addition of one C2H3O2⁻ ligand to [Pb(C2H3O2)(H2O)3]⁺ in water to form neutral [Pb(C2H3O2)2(H2O)] with loss of 2 H2O, ligand, in any protonation state: acetate | DLPNO-CCSD(T)/CBS//B3LYP-D4 plus ωB97M-V/SMD solvation with no outer waters (remark: the same calculation in ωB97M-V/SMD missed its lab check; the method's mean absolute error on like measurements is 9.5 log units) | log stability constant (log₁₀ K) at 25 °C: 8.3